Calculated properties

We ran r2SCAN meta-GGA on HfW3N4 in Pm-3m and found that its atomic volume is 10.5 Å3/atom.